Simulation summary

## (001)-oriented TlCl surface in Fm3̄m, 12.7 Å film
GGA-PBEsol results
surface energy: 0.07 J/m2